{"formula": "TiAs", "sg": "#194", "xc": "the RPA on formation and cohesion (on r2SCAN's orbitals)", "cohesive energy by the RPA [eV per atom]": 4.67}
{"formula": "Sr3Ir", "sg": "#63", "xc": "optB86b-vdW", "volume [Å³/atom]": 35}
{"formula": "Hf3Co8Cu", "sg": "#63", "xc": "r²SCAN", "largest atomic moment [μB]": 1.63, "magnetisation [T]": 0.74, "size of the spin polarisation at Fermi level [%]": 51, "lead of parallel spins over the best other order [meV per magnetic atom]": 41}
{"formula": "Fe4Zn", "sg": "#69", "xc": "r²SCAN", "remark": "the magnetic order is undecided", "net moment [μB/atom]": 2.1}
{"formula": "SrRh4Ge6", "sg": "#121", "case": "(1 1 2) slab", "xc": "r²SCAN", "remark": "on the SrGe side of (112), O next to Rh and Sr, H to Rh", "energy of H2O's fragments side by side in r2SCAN [eV]": -1.39}
{"formula": "TiVO4", "sg": "#12", "xc": "r²SCAN", "bulk modulus [GPa]": 179}
{"formula": "ScPd5", "sg": "#191", "case": "(10-11) slab", "xc": "r²SCAN", "remark": "perhaps lowered by a distortion", "surface energy [J/m2]": 1.3}
{"formula": "Cu2CdO4", "sg": "#88", "case": "gap: HSE06, wavelength: 589, thickness: 500", "xc": "an independent-particle absorption spectrum (r2SCAN, shifted to HSE06's gap)", "computed height of the onset of absorption above the band gap [eV]": 0.32, "refractive index at 589 nm": 3.48, "birefringence at 589 nm": 0.908}